DFT results

orthorhombic GaAu<sub>2</sub>Ca in Pnma
functional: r²SCAN
L*: 80
redness (a*): 1
CIELAB yellow-blue coordinate b*: -2
C*: 2